{"formula": "Y-Mg-Ni compound YMg2Ni9", "sg": "R-3m", "case": "(0001) facet, outermost layer half a plane of Ni, subsurface Mg", "xc": "r²SCAN", "work function Φ [eV]": 3.5}
{"formula": "HgGa4Sb4Te", "sg": "R3m", "case": "Te on the Sb site, 3a site, fractional coordinates 0, 0, 0.05, growth limit where the defect forms most readily", "xc": "r2SCAN+rVV10 with HSE06 band edges", "energy of defect formation with the Fermi level at the gap centre [eV]": 0.36}
{"formula": "Ag3PS4 (silver tetrathiophosphate)", "sg": "Pmn21", "case": "Cl substituting for S, 4b site (0.22, 0.66, 0.57)", "xc": "r2SCAN with HSE06 band edges", "remark": "further charges may be stable", "FWHM at room temperature of the luminescence from hole capture by a centre of charge -1 [eV]": 0.38}
{"formula": "CsWCl6 (cesium hexachlorotungstate(V))", "sg": "C2/c", "case": "(111) facet, outermost layer Cl, subsurface Cl, Cl, Cl and Cs", "xc": "r2SCAN+U+rVV10", "m_loc of the uppermost W sites [μ_B]": 0.63}
{"formula": "Y6RuO12 (yttrium ruthenium oxide)", "sg": "R-3", "case": "(0001) facet, outermost layer 3 O, subsurface 3 O and 3 Y", "xc": "r²SCAN", "outward relaxation of surface O atoms relative to the slab center [Å]": -0.09}
{"formula": "ZrMnP (zirconium manganese phosphide)", "sg": "Pnma", "case": "(210) facet, outermost layer P, subsurface Zr", "xc": "r²SCAN", "m_loc of the uppermost Mn sites [μ_B]": 3.31}
{"formula": "KAsOF4(001) surface", "sg": "P21/c", "case": "outermost layer 2 F, subsurface KF, from the bulk band edges", "xc": "r²SCAN", "ionisation energy [eV]": 7.6}
{"formula": "Ba3P6O6N8", "sg": "P-3", "case": "N self-interstitial, Δμ from equilibrium with the host's decomposition products", "xc": "r2SCAN with HSE06 band edges", "remark": "further charges may be stable", "formation energy (charge -3, Fermi level at VBM) [eV]": 11.51}